{"formula": "ZrO2", "case": "(010) slab, ~8 Å thick", "xc": "LDA", "ionization potential [eV]": 3.80}
{"formula": "Ag3NbS4", "sg": "P-43m, no. 215", "xc": "HSE06@PBE", "calculated band gap [eV]": 2.85}
{"formula": "NbGa3", "sg": "Fmmm, no. 69", "xc": "r2SCAN", "density of states within about 0.4 eV of the Fermi level [states/eV per atom]": 0.166}
{"formula": "Sn2MoWO10", "sg": "Pm, no. 6", "xc": "r2SCAN", "mean distance from Mo to its 4 nearest neighbours [Å]": 1.794}
{"formula": "Fe2Co2PdPtMn2", "sg": "R3m, no. 160", "xc": "r2SCAN+rVV10", "density of states within about 0.4 eV of the Fermi level [states/eV per atom]": 0.529, "spin polarisation near the Fermi level [%]": -38.97, "largest spin moment on one atom [μB]": 3.654}
{"formula": "KZn4AsO3", "sg": "P-6m2, no. 187", "xc": "SevenNet-0 (machine-learned potential)", "volume [Å³/atom]": 17.6}
{"formula": "CdZnS2", "sg": "R3m", "case": "(11-20) surface, 3.9 Å film", "xc": "PBE+D3(BJ)", "remark": "doubtful: it includes the strain energy of another functional's geometry", "surface energy [J/m2]": 0.49}
{"formula": "Sn3S2Se4", "sg": "C2/m", "xc": "PBE+D3(BJ)", "calculated band gap [eV]": 0.57}
{"formula": "PbCdTe2", "sg": "R-3m, no. 166", "case": "Br_Te, 1 of 14 replaced", "xc": "PBE+rVV10L", "calculated gap between filled and empty levels [eV]": 0.000}
{"formula": "bcc Fe(111) surface", "sg": "Im-3m, no. 229", "case": "7.2 Å slab", "experiment": "Fe (α (bcc), Im-3m): mean surface energy = 2.2 J/m²", "xc": "EAM (force field)", "surface energy [J/m2]": 2.00}
{"formula": "InGaSSe", "sg": "R3m, no. 160", "case": "2D form, 4 monolayers", "xc": "PBE+D3(BJ)", "cleavage energy [J/m2]": 0.33}
{"formula": "Mg3Sc", "sg": "Pm-3m", "xc": "PBEsol", "lattice constant a [Å]": 4.480}
{"formula": "MgTiO3(001) surface", "sg": "C2/m, no. 12", "case": "17.8 Å slab", "xc": "LDA", "remark": "doubtful: it includes the strain energy of another functional's geometry", "surface energy [J/m2]": 0.94}
{"formula": "red ZnP2(001) surface", "case": "9.2 Å slab", "xc": "PW91", "electron affinity [eV]": 3.64}
{"formula": "CsCl-type AlRu", "case": "Sc_Al, doped with 6.25% scandium", "xc": "PBEsol", "density of states within about 0.4 eV of the Fermi level [states/eV per atom]": 0.752}
{"formula": "InAlN2", "sg": "Pna21", "case": "(100) surface, 5.8 Å film", "experiment": "Al0.5In0.5N (alloy, wurtzite, P63mc): optical gap = 2.56 eV (film, sputtered on sapphire, degenerate n-type 10^20-10^21 cm-3, Burstein-Moss shifted)", "xc": "HSE06@PBE", "calculated smallest direct gap [eV]": 2.442}
{"formula": "Pt3Te2Se2S2", "sg": "P1, no. 1", "xc": "PET-OMat-S (machine-learned potential)", "volume [Å³/atom]": 22.2}
{"formula": "LiNbO3(001) surface", "sg": "C2/c, no. 15", "case": "14.7 Å slab", "experiment": "LiNbO3 (R3c): electron affinity = 1.5 eV", "xc": "PBEsol", "electron affinity [eV]": 3.48}
{"formula": "orthorhombic perovskite MgGeO3(100) surface", "case": "7.7 Å slab", "xc": "rigid-ion Morse (force field)", "surface energy [J/m2]": 1.89}
{"formula": "B2 TiRu", "sg": "Pm-3m", "case": "(110) surface, 12.9 Å film", "xc": "PBEsol", "work function [eV]": 4.56}
{"formula": "LiMnF3", "sg": "R-3, no. 148", "case": "Pb_Li, 1 of 8 replaced", "xc": "r2SCAN", "net spin moment of the cell [μB]": 1, "largest spin moment on one atom [μB]": 4.597}
{"formula": "SnGe5", "sg": "P3m1, no. 156", "case": "Va_Ge^0 (site 5 of 5), Ge-rich limit, 24-atom supercell", "xc": "LDA", "remark": "doubtful: it includes the strain energy of another functional's geometry", "formation energy [eV]": 1.51}
{"formula": "Ga2SeS", "sg": "R3m, no. 160", "case": "2D form, 3 monolayers", "xc": "HSE06@PBE", "calculated band gap [eV]": 2.10}
{"formula": "PTaC2(11-20) surface", "sg": "R3m, no. 160", "case": "9.1 Å slab", "xc": "r2SCAN+SOC", "remark": "doubtful: the cells may differ in a second way, such as a distortion that only some of them made, so their differences needn't come from the stated change", "density of states within about 0.2 eV of the Fermi level [states/eV per atom]": 0.363}